Formula, Symmetry, Functional, Result
Ni4 Ti3 Zn2, "P-3m1, no. 164", r2SCAN meta-GGA, unscreened plasma frequency 2.54 eV; Fermi-surface rms average of v_F 2.17 ×10⁵ m/s; electrical resistivity times electron MFP 18.0 ×10⁻¹⁶ Ω m²; min. plasma freq. 2.35 eV; ħω_p (max) 2.89 eV; ρ_0λ along the best axis 14.8 ×10⁻¹⁶ Ω m²
In1 Ni6 Si1, "P4/mmm, no. 123", r2SCAN meta-GGA, unscreened plasma frequency 2.61 eV; Fermi-surface rms average of v_F 2.56 ×10⁵ m/s; electrical resistivity times electron MFP 21.5 ×10⁻¹⁶ Ω m²; min. plasma freq. 2.29 eV; ħω_p (max) 2.75 eV; ρ_0λ along the best axis 18.4 ×10⁻¹⁶ Ω m²
P4 Rh4 Sc3, "Immm, no. 71", r2SCAN meta-GGA, unscreened plasma frequency 3.08 eV; Fermi-surface rms average of v_F 3.67 ×10⁵ m/s; electrical resistivity times electron MFP 21.0 ×10⁻¹⁶ Ω m²; min. plasma freq. 1.96 eV; ħω_p (max) 3.65 eV; ρ_0λ along the best axis 15.7 ×10⁻¹⁶ Ω m²
Hg1 Te8 V4, "F-43m, no. 216", r²SCAN+rVV10, unscreened plasma frequency 0.75 eV; Fermi-surface rms average of v_F 1.38 ×10⁵ m/s; electrical resistivity times electron MFP 206 ×10⁻¹⁶ Ω m²; spin polarization of the current -91 %